First-principles data

bare TiN(100), N atom (bonded to 2 C and Si) of intact adsorbed SiH(NMe2)3, coverage 0.86 per nm²; r2SCAN on r2SCAN+rVV10 geometries (remark: the hole is probably overscreened in this small cell); atoms-in-molecules (AIM) charge on N with the core vacancy present and its charge counted -1.32 e; core-hole-induced increase in the adsorbate's Bader electron count (overestimates CT) 0.51
reaction Ir(EtCp)(chd)* → Ir(cyclo[C(CHCH3)CHCHCHCH])(chd)* + H* on Ir(111), chd: 1,3-cyclohexadiene; harmonic transition-state theory on rev-vdW-DF2 (remark: this method missed its lab check on barriers); log10 k<sub>f</sub>(200 °C) in s⁻¹ 8.1; log10 k<sub>f</sub>(300 °C) in s⁻¹ 9.1; log10 k<sub>f</sub>(400 °C) in s⁻¹ 9.9; log10(k<sub>rev</sub>/s⁻¹) at 300 °C, per site at unit coverages -16.5; log10 of the probability of reaction per surface impingement from the gas at 300 °C 0.0
trivalent silicon center (three Si-Si back bonds) plus added chlorine near the (001) Si/Al<sub>2</sub>O<sub>3</sub> boundary, top interface Al<sub>2</sub>O<sub>3</sub>/Si(001), no. 1, 0.9 Å on the Si side; DFT-r2SCAN (remark: one site in one model; the site was built around H, so may be tight; a lower structure may be missing; the passivant also bonds to other atoms; not checked against measurements); chlorine binding energy (positive when bound, relative to the free atom) for a charge-conserving reaction at q = 0 2.63 eV; energy required to remove Cl as a free atom with E<sub>F</sub> at the top of the Si valence band 2.63 eV; E<sub>bind</sub> (isolated Cl atom reference, E<sub>F</sub> = E<sub>V</sub> + E<sub>g</sub>/2 of Si, > 0 if bound) 2.63 eV; BE relative to gas-phase atomic Cl (E<sub>C</sub> − E<sub>F</sub> = 0 in Si, positive = favorable binding) 2.25 eV
hydroxylated MgO(111) (bridging OH coverage 13.1 nm⁻²), reaction OH* + aniline → NHPh* + H2O (surface group's replacement), A = 0.91 nm² per surface cell; RPBE//r2SCAN+rVV10 (remark: not checked against measurements; the product isn't quite the equation's); overall reaction energy, from separated reactants to separated products 1.57 eV; ΔE<sub>rxn</sub> from the separated reactants to the adsorbed products, prior to desorption 2.29 eV
wurtzite gallium nitride (space group P6<sub>3</sub>mc, No. 186), S-F pair (S<sub>N</sub>–F<sub>i</sub>), charge 0, atom: F with 3 Ga at 1.98 to 2.07 Å, 1 S at 2.34 Å and 5 N at 2.35 to 2.45 Å, part of the defect; PBEsol ΔSCF on r2SCAN geometries (remark: such values missed their lab check, which had only other elements); F 1s XPS chemical shift vs. F on the N site (q = +2) -3.01 eV
substitutional N on the O site in amorphous In-Zn-O (In:Zn = 1:2), at the oxygen site with four indium nearest neighbours at 2.11, 2.13, 2.26 and 2.32 Å prior to defect formation; DD-PBE0 (remark: a learned potential made the glass; not checked against measurements, and a related check on crystals missed; a single hole may be bound too weakly; one site in one model; includes a lasting rearrangement of the glass); (+1/0) donor level below the conduction band 0.27 eV; (+1/0) donor level above the valence band 2.46 eV
reaction SiH2I2* → SiH2I* + I* on Si-terminated PtSi(011) (axes b < a < c) precovered with 6.3 Cl per nm², in-plane cell area 1.58 nm²; RPBE//rev-vdW-DF2 (remark: the surface itself rearranges; the barrier may be too high, as the path starts above the reactants' lowest state; the layer rearranges into a higher form than its reference, and a lower one may exist); reverse reaction barrier with respect to separately adsorbed products 1.05 eV
the reactant complex of the gas-phase silylation RhCl(PF3)2 + Si2H6 → Rh(SiH3)(PF3)2 + SiH3Cl, singlet; PW6B95-D3(BJ)//ωB97X-D3(BJ) (remark: not checked against measurements); enthalpy change from the free reactants at 298 K -127.8 kJ/mol
amorphous organosilicate dielectric (SiCOH) averaging 0.67 methyl groups per silicon atom (simulated as Si<sub>27</sub>C<sub>18</sub>O<sub>45</sub>H<sub>54</sub>), one triplet O2 molecule, lowest-energy interstitial site of one cell, centre 3.13 Å from the nearest pristine host atom, shortest contact with the host O···H 2.70 Å; PBE0-D3(BJ) on r2SCAN+rVV10 geometries (remark: not checked against measurements; the glass is a bond-switching model; the search can miss sites where the gas takes an electron or reacts); E(host + dissolved gas) − E(host) − E(free gas) -0.22 eV
Zr<sub>2</sub>Al<sub>2</sub>O<sub>7</sub> with an amorphous structure, reaction Zr-O + H2O → Zr-OH + H-O of one molecule with one Zr-O bond, a single typical 2.06 Å bond between the attacked Zr (bound to 8 O) and the leaving O (bound to 3 Zr, angles to the bond 111° and 121°); rev-vdW-DF2 on r2SCAN+rVV10 geometries (remark: barely checked against measurements; a learned potential made the glass; other bonds change too; probably about 0.2 eV too low, to judge by coupled cluster on molecules; the search is unsure in glasses with a metal; the highest of 2 saddles; includes the molecule's move from another atom, where it may react more easily; the attacked bond doesn't fully break; a higher saddle may lie on the way); transition-state energy above the molecule's lowest state beside the bond 1.20 eV
gas-phase dissociative electron attachment e⁻ + Ga(tBu)3 → Ga(tBu)2⁻ + tBu; PBE0-D3(BJ)//ωB97X-D3(BJ) (remark: not checked against measurements); 0 K thermochemical limit for the reaction 1.27 eV
Si<sub>40</sub>O<sub>70</sub> model of amorphous SiOₓ with x = 1.75, reaction Si-Si + H2O → Si-OH + H-Si of one molecule with one Si-Si bond, at one 2.32 Å bond picked for a low transition state and as typical, with the attacked Si bonded to 3 O and 1 Si, and the leaving Si to 3 O and 1 Si at angles of 103°, 111° and 119° to the bond; PBE0-D3(BJ) on r2SCAN+rVV10 geometries (remark: the glass is a bond-switching model); computed band gap at Γ of the host cell before the molecule is added 6.75 eV; computed supercell band gap at Γ with the unreacted molecule nearby 6.72 eV; computed gamma-point energy gap of the simulation cell at the TS geometry 6.73 eV; computed Γ-point band gap of the product supercell 6.82 eV